{"formula": "IrIn2", "sg": "C2/m", "xc": "DFT-r2SCAN", "a [Å]": 9.597, "cell parameter along the b axis [Å]": 3.829, "unit-cell edge length c [Å]": 7.392, "D_calc [g cm⁻³]": 11.54, "average distance from each atom to its closest neighbor [Å]": 2.742, "β (conventional cell) [°]": 116.7}
{"formula": "AuBi₂O₆Ru", "sg": "R3", "xc": "DFT-PBEsol", "net spin moment [Bohr magnetons per atom]": 0.03}
{"formula": "ordered Ga₀.₅Sc₀.₅N", "sg": "C2/m", "xc": "DFT-PBEsol", "calculated bandgap [eV]": 1.07}
{"formula": "C₅GeSi₅Sn", "sg": "P3m1", "case": "at 10 GPa", "xc": "DFT-PBEsol", "remark": "without LO-TO splitting", "highest optical phonon frequency at Γ [cm-1]": 922}
{"formula": "Al₂O₇Si₂", "sg": "C2/m", "xc": "AM05", "average electron effective mass [m_0]": 0.41}
{"formula": "AgPdS₄V₂", "sg": "P3̄m1", "xc": "LDA (VWN)", "N(E) within ~0.2 eV of E_F [states/eV per atom]": 0.432}
{"formula": "TiTaAlC", "sg": "P63mc", "xc": "HISS+SOC", "average volume per atom [Å3/atom]": 13.8}
{"formula": "HfMo₂N₂", "sg": "Immm", "xc": "DFT-PBEsol", "average volume per atom [Å3/atom]": 11.8}
{"formula": "MgGeZn3O5", "sg": "Imm2", "xc": "HISS", "average volume per atom [Å3/atom]": 12.5}
{"formula": "Ac₄BrClN₂O₂", "sg": "C222", "xc": "r2SCAN+D3(BJ)-ATM", "mean high-frequency relative permittivity": 4.703, "static refractive index n(0) averaged over directions": 2.169}
{"formula": "AlAsGa₂Sb₂", "sg": "P3m1", "xc": "DFT-PBEsol", "bulk elastic modulus [GPa]": 56}
{"formula": "Au₂I₆Ra", "sg": "I4/mmm", "xc": "optB86b-vdW", "remark": "doubtful: the cell's symmetry or starting geometry may have kept it from a lower structure", "N(E) within ~0.2 eV of E_F [states/eV per atom]": 0.410}
{"formula": "CdNi₂Pt₃", "sg": "P4/mmm", "xc": "DFT-r2SCAN", "N(E) within ~0.2 eV of E_F [states/eV per atom]": 0.754, "spin polarisation near the Fermi level [%]": -58.86, "max. atomic spin moment m_s [μ_B]": 0.979}
{"formula": "AuF", "sg": "I4/mmm", "xc": "r2SCAN+rVV10", "average volume per atom [Å3/atom]": 15.4}
{"formula": "Mo₂S₂SeTe", "sg": "Cm", "case": "-1% biaxial strain in the (100) plane", "xc": "r2SCAN+D3(BJ)", "softest optical mode frequency at q = 0 (negative if unstable) [cm-1]": 112.6}
{"formula": "Co₃Pt₂", "sg": "R3̄m", "xc": "PBEsol+SOC", "calculated bandgap [eV]": 0.00}
{"formula": "CGe₃Si₃Sn", "sg": "P3m1", "xc": "rMS-RPBEl", "average volume per atom [Å3/atom]": 20.1}
{"formula": "GeInLa₂", "sg": "P4/mmm", "xc": "DFT-HSE06", "N(E) within ~0.2 eV of E_F [states/eV per atom]": 0.499, "polycrystalline shear modulus in the Voigt-Reuss-Hill approximation [GPa]": 26.59, "E_Hill [GPa]": 69.07, "elastic modulus C11 [GPa]": 100.5, "elastic modulus C12 [GPa]": 40.19, "elastic modulus C13 [GPa]": 41.07}
{"formula": "TaNbO2I6", "sg": "Cm", "xc": "MACE-MPA-0+D3(BJ) (machine-learned potential)", "heat of formation [eV per atom]": -1.41}
{"formula": "orthorhombic N₂SiZn", "xc": "TASK", "calculated direct band gap [eV]": 4.979}
{"formula": "Br₂Mg", "sg": "R3̄m", "case": "on the lattice of MgCl2", "xc": "HSE06+D3(BJ)", "calculated direct band gap [eV]": 6.136, "experiment": "unstrained Br2Mg (P-3m1): band gap 8.2 eV"}
{"formula": "LaCu2P2", "sg": "P-3m1", "xc": "TPSS", "N(E) within ~0.2 eV of E_F [states/eV per atom]": 0.575}
{"formula": "Cd₂Mg₂S₃Se", "sg": "Imm2", "xc": "DFT-r2SCAN", "average volume per atom [Å3/atom]": 19.8}
{"formula": "Ca3MgO4", "sg": "Cmmm", "case": "+0.8% uniaxial strain along [001]", "xc": "MACE-MPA-0+D3(BJ) (machine-learned potential)", "average volume per atom [Å3/atom]": 12.7}
{"formula": "AlBi₃Ga₃InSb₂", "sg": "P1", "xc": "PET-OMat-S (machine-learned potential)", "polycrystalline transverse sound velocity [km s⁻¹]": 1.853, "elastic Debye temperature θ_D [K]": 190.4}
{"formula": "Cd₂ClI₅Mn", "sg": "Cm", "case": "+3% uniaxial strain along [100]", "xc": "r2SCAN+rVV10", "distance from Cd to its farthest first-shell neighbor [Å]": 3.037, "average transverse strain [%]": -0.876}
{"formula": "Ca₂PbSe₂SrTe₂", "sg": "P2/m", "xc": "r2SCAN50+SOC", "calculated bandgap [eV]": 4.37}
{"formula": "AlIn₃N₃P", "sg": "Cm", "xc": "PET-OMat-S (machine-learned potential)", "softest optical mode frequency at q = 0 (negative if unstable) [cm-1]": 98.83}
{"formula": "Na2CuPS4", "sg": "I-4", "xc": "DFT-PBEsol", "average volume per atom [Å3/atom]": 20.4}
{"formula": "Cd₆S₅Se", "sg": "P6̄2m", "xc": "DFT-r2SCAN", "heat of formation [eV per atom]": -0.68}
{"formula": "Al₂BaGaMg", "sg": "F222", "xc": "DFT-PBEsol", "remark": "doubtful: it relaxed to a cell whose proportions differ from the given one's by over 8%", "average volume per atom [Å3/atom]": 24.0}
{"formula": "AgAu₂CaZn₂", "sg": "P3̄m1", "case": "-1% biaxial strain in the (0001) plane", "xc": "DFT-PBEsol", "remark": "doubtful", "strain-induced change in total energy [meV per atom]": 1.667}